Computed values

Within hybrid DFT (HSE06), TaPd2Cu(110) in P4/mmm (10.0 Å thin film) is found to have a near-Fermi-level density of states (DOS, window half-width ≈ 0.2 eV) of 0.443 states/eV per atom.

K2Rh2SeS3 in Cm was studied in PET-OMat-S (machine-learned potential), where its G_VRH equals 32.83 GPa, its E_VRH equals 83.09 GPa, its frequency of the highest optical mode at Γ in the computed cell equals 308.8 1/cm, its energy relative to the composition-weighted average of KRhSe2 and KRhS2 in their P-3m1 forms equals 8.168 meV atom⁻¹, its Poisson's ratio (Hill) equals 0.266 and its isotropic aggregate VP equals 4.803 km/s.

W2NiP3(100) in C2/m (6.1 Å thin film) was studied in DFT (r2SCAN), where its vacuum work function equals 4.61 eV.

Within r2SCAN+SOC, Cd substituting for Li (CdLi) in Li2BaMg2Si2 in R-3m (1 out of 14) is found to have a substitution energy E_sub of 0.49 eV.

Within DFT (r2SCAN), Ni9AgAu2C3 in P-3m1 (remark: doubtful) is found to have an energy relative to the composition-weighted average of Ni3AuC and Ni3AgC in their Pm-3m forms of -0.818 meV atom⁻¹.

Within DFT-LDA, Zr5In(010) in Cmmm (13.6 Å thin film) (remark: doubtful: it includes the strain energy of another functional's geometry) is found to have a specific surface energy of 1.91 J m-2.

Pb substituting for Bi (PbBi) (site 1 of 2) in SiBi4Te7 in P-3m1 (1 out of 16) was studied in hybrid DFT (HSE06) (remark: doubtful: it includes the strain energy of another functional's geometry), where its substitution energy E_sub equals 0.11 eV.

A neutral S-site vacancy (VS) (next to 1 Sr and 3 Y) in SrCaY4S8 in R3m (28-atom host supercell) was studied in B1WC, where its calculated maximum gap around the Fermi energy equals 2.141 eV and its calculated ε(lowest unoccupied) − ε(highest occupied) equals 1.189 eV.

Within DFT (r2SCAN), Zn substituting for Ga (ZnGa) (7-fold site) in Ca3Ni3Ga8 in P-1 (1 out of 16) is found to have a cell length a of 4.299 Å, a b lattice parameter of 7.992 Å, a cell length c of 8.125 Å, a d_avg (doped site to nearest atom) of 2.504 Å and a volume change per atom of -0.143 %.

Within HISS, the (001) surface of PtAg8 in I4/mmm (4.0 Å film) (remark: doubtful: it includes the strain energy of another functional's geometry) is found to have a specific surface energy of 1.00 J m-2.

Co8BC3 in C2/m was studied in DFT (r2SCAN), where its density ρ equals 7.848 g/cc, its avg. NN distance rNN equals 1.890 Å, its cell length a equals 8.515 Å, its b lattice parameter equals 5.791 Å, its cell length c equals 6.146 Å and its lattice angle β of the conventional cell equals 133.6 deg.

Within hybrid DFT (HSE06), the (010) surface of SrTaF7 in P21/m (14.4 Å film) is found to have an avg. NN distance rNN of 2.010 Å, a distance between the top and bottom atomic planes of the slab of 14.47 Å and a shortest interatomic distance d_min of 1.853 Å.